According to DFT-r2SCAN, hexagonal Tc3Ir (P63/mmc) has a bare plasma frequency ω_pl of 6.36 eV, a root-mean-square Fermi velocity of 4.73 ×10⁵ m/s, a ρ_0λ product of 6.53 ×10⁻¹⁶ Ω m², a min. plasma freq. of 5.70 eV, a ħω_p (max) of 7.49 eV and a best-axis ρλ of 4.50 ×10⁻¹⁶ Ω m².

At the DFT-r2SCAN level, Rb6PbF12 (R-3) shows a bare plasma frequency ω_pl of 0.14 eV, a root-mean-square Fermi velocity of 0.13 ×10⁵ m/s, a ρ_0λ product of 319 ×10⁻¹⁶ Ω m², a min. plasma freq. of 0.11 eV, a ħω_p (max) of 0.16 eV and a best-axis ρλ of 278 ×10⁻¹⁶ Ω m².

According to DFT-r2SCAN, TaCrPt6 (P4/mmm) has a bare plasma frequency ω_pl of 3.52 eV, a root-mean-square Fermi velocity of 3.50 ×10⁵ m/s, a ρ_0λ product of 15.9 ×10⁻¹⁶ Ω m², a min. plasma freq. of 3.14 eV, a ħω_p (max) of 3.69 eV and a best-axis ρλ of 14.7 ×10⁻¹⁶ Ω m².

At the DFT-r2SCAN level, tetragonal Nb4Ir5Zn (P4/mmm) shows a bare plasma frequency ω_pl of 6.59 eV, a root-mean-square Fermi velocity of 6.07 ×10⁵ m/s, a ρ_0λ product of 7.38 ×10⁻¹⁶ Ω m², a min. plasma freq. of 5.25 eV, a ħω_p (max) of 7.17 eV and a best-axis ρλ of 6.00 ×10⁻¹⁶ Ω m².

According to DFT-r2SCAN, Sc3CoZn (Fmmm) has a bare plasma frequency ω_pl of 2.21 eV, a root-mean-square Fermi velocity of 2.46 ×10⁵ m/s, a ρ_0λ product of 27.0 ×10⁻¹⁶ Ω m², a min. plasma freq. of 1.63 eV, a ħω_p (max) of 2.97 eV and a best-axis ρλ of 16.7 ×10⁻¹⁶ Ω m².

At the DFT-r2SCAN level, tetragonal LaScAg2 (P4/mmm) shows a bare plasma frequency ω_pl of 4.51 eV, a root-mean-square Fermi velocity of 4.81 ×10⁵ m/s, a ρ_0λ product of 12.2 ×10⁻¹⁶ Ω m², a min. plasma freq. of 3.52 eV, a ħω_p (max) of 4.93 eV and a best-axis ρλ of 10.5 ×10⁻¹⁶ Ω m².

According to DFT-r2SCAN, orthorhombic SrCu5P3 (Cmcm) has a bare plasma frequency ω_pl of 3.43 eV, a root-mean-square Fermi velocity of 4.44 ×10⁵ m/s, a ρ_0λ product of 19.9 ×10⁻¹⁶ Ω m², a min. plasma freq. of 2.21 eV, a ħω_p (max) of 4.32 eV and a best-axis ρλ of 12.7 ×10⁻¹⁶ Ω m².

At the DFT-r2SCAN level, tetragonal La2Pt3AuZn4 (P-4m2) shows a bare plasma frequency ω_pl of 4.58 eV, a root-mean-square Fermi velocity of 5.59 ×10⁵ m/s, a ρ_0λ product of 13.7 ×10⁻¹⁶ Ω m², a min. plasma freq. of 3.52 eV, a ħω_p (max) of 5.02 eV and a best-axis ρλ of 11.0 ×10⁻¹⁶ Ω m².

According to r2SCAN+rVV10, monoclinic HgV2Te4 (C2/m) has a bare plasma frequency ω_pl of 2.17 eV, a root-mean-square Fermi velocity of 3.55 ×10⁵ m/s, a ρ_0λ product of 39.9 ×10⁻¹⁶ Ω m², a min. plasma freq. of 1.19 eV, a ħω_p (max) of 3.14 eV and a best-axis ρλ of 18.6 ×10⁻¹⁶ Ω m².

At the DFT-r2SCAN level, tetragonal MnRh6Zn (P4/mmm) shows a bare plasma frequency ω_pl of 4.19 eV, a root-mean-square Fermi velocity of 2.97 ×10⁵ m/s, a ρ_0λ product of 9.37 ×10⁻¹⁶ Ω m², a min. plasma freq. of 4.17 eV, a ħω_p (max) of 4.23 eV and a best-axis ρλ of 9.28 ×10⁻¹⁶ Ω m².

According to DFT-r2SCAN, cubic Ca2Pt6B (Fm-3m) has a bare plasma frequency ω_pl of 4.09 eV, a root-mean-square Fermi velocity of 4.67 ×10⁵ m/s and a ρ_0λ product of 16.5 ×10⁻¹⁶ Ω m².

According to DFT-r2SCAN, tetragonal Sc2CoAl8 (P4/mmm) has a bare plasma frequency ω_pl of 4.31 eV, a root-mean-square Fermi velocity of 6.02 ×10⁵ m/s, a ρ_0λ product of 17.4 ×10⁻¹⁶ Ω m², a min. plasma freq. of 2.82 eV, a ħω_p (max) of 4.88 eV and a best-axis ρλ of 14.1 ×10⁻¹⁶ Ω m².

According to DFT-r2SCAN, tetragonal Mg2InSn (P4/mmm) has a bare plasma frequency ω_pl of 8.73 eV, a root-mean-square Fermi velocity of 13.6 ×10⁵ m/s, a ρ_0λ product of 9.16 ×10⁻¹⁶ Ω m², a min. plasma freq. of 8.07 eV, a ħω_p (max) of 9.04 eV and a best-axis ρλ of 8.74 ×10⁻¹⁶ Ω m².

According to DFT-r2SCAN, cubic MnAl12 (Im-3) has a bare plasma frequency ω_pl of 4.34 eV, a root-mean-square Fermi velocity of 6.41 ×10⁵ m/s and a ρ_0λ product of 18.2 ×10⁻¹⁶ Ω m².

According to DFT-r2SCAN, monoclinic La3Ir2O (C2/c) has a bare plasma frequency ω_pl of 1.92 eV, a root-mean-square Fermi velocity of 2.77 ×10⁵ m/s, a ρ_0λ product of 40.6 ×10⁻¹⁶ Ω m², a min. plasma freq. of 1.70 eV, a ħω_p (max) of 2.08 eV and a best-axis ρλ of 35.4 ×10⁻¹⁶ Ω m².

According to DFT-r2SCAN, tetragonal V2NiGe (P4/mmm) has a bare plasma frequency ω_pl of 3.96 eV, a root-mean-square Fermi velocity of 4.20 ×10⁵ m/s, a ρ_0λ product of 13.9 ×10⁻¹⁶ Ω m², a min. plasma freq. of 2.73 eV, a ħω_p (max) of 4.46 eV and a best-axis ρλ of 10.8 ×10⁻¹⁶ Ω m².

At the DFT-r2SCAN level, tetragonal CoRhSi (P4/nmm) shows a bare plasma frequency ω_pl of 2.15 eV, a root-mean-square Fermi velocity of 2.46 ×10⁵ m/s, a ρ_0λ product of 28.5 ×10⁻¹⁶ Ω m², a min. plasma freq. of 2.07 eV, a ħω_p (max) of 2.30 eV and a best-axis ρλ of 23.9 ×10⁻¹⁶ Ω m².

According to DFT-r2SCAN, tetragonal Mg2Hf2Zr (I4/mmm) has a bare plasma frequency ω_pl of 3.78 eV, a root-mean-square Fermi velocity of 4.28 ×10⁵ m/s, a ρ_0λ product of 15.9 ×10⁻¹⁶ Ω m², a min. plasma freq. of 2.11 eV, a ħω_p (max) of 4.38 eV and a best-axis ρλ of 11.9 ×10⁻¹⁶ Ω m².

According to DFT-r2SCAN, trigonal Sc2Pt3Sn (P-3m1) has a bare plasma frequency ω_pl of 3.73 eV, a root-mean-square Fermi velocity of 4.54 ×10⁵ m/s, a ρ_0λ product of 17.2 ×10⁻¹⁶ Ω m², a min. plasma freq. of 3.64 eV, a ħω_p (max) of 3.77 eV and a best-axis ρλ of 16.9 ×10⁻¹⁶ Ω m².

According to DFT-r2SCAN, triclinic MgAg5Au5 (P-1) has a bare plasma frequency ω_pl of 6.06 eV, a root-mean-square Fermi velocity of 10.4 ×10⁵ m/s, a ρ_0λ product of 14.8 ×10⁻¹⁶ Ω m², a min. plasma freq. of 5.39 eV, a ħω_p (max) of 6.69 eV and a best-axis ρλ of 12.4 ×10⁻¹⁶ Ω m².

According to DFT-r2SCAN, monoclinic Sr2PdCu2 (C2/c) has a bare plasma frequency ω_pl of 3.11 eV, a root-mean-square Fermi velocity of 4.21 ×10⁵ m/s, a ρ_0λ product of 23.4 ×10⁻¹⁶ Ω m², a min. plasma freq. of 2.63 eV, a ħω_p (max) of 3.70 eV and a best-axis ρλ of 17.8 ×10⁻¹⁶ Ω m².

According to DFT-r2SCAN, YZrIn6 (P4/mmm) has a bare plasma frequency ω_pl of 5.13 eV, a root-mean-square Fermi velocity of 8.26 ×10⁵ m/s, a ρ_0λ product of 16.9 ×10⁻¹⁶ Ω m², a min. plasma freq. of 5.10 eV, a ħω_p (max) of 5.18 eV and a best-axis ρλ of 16.9 ×10⁻¹⁶ Ω m².

At the DFT-r2SCAN level, HfTa2B4 (Immm) shows a bare plasma frequency ω_pl of 4.10 eV, a root-mean-square Fermi velocity of 7.32 ×10⁵ m/s, a ρ_0λ product of 23.0 ×10⁻¹⁶ Ω m², a min. plasma freq. of 3.88 eV, a ħω_p (max) of 4.38 eV and a best-axis ρλ of 19.5 ×10⁻¹⁶ Ω m².

According to DFT-r2SCAN, tetragonal La2RuIr3Si4 (P-4m2) has a bare plasma frequency ω_pl of 3.84 eV, a root-mean-square Fermi velocity of 4.52 ×10⁵ m/s, a ρ_0λ product of 16.4 ×10⁻¹⁶ Ω m², a min. plasma freq. of 1.70 eV, a ħω_p (max) of 4.54 eV and a best-axis ρλ of 12.0 ×10⁻¹⁶ Ω m².